VSn2PtTe8 (space group P-3m1) by r²SCAN+rVV10 -> magnetic moment 0.13 Bohr magnetons per atom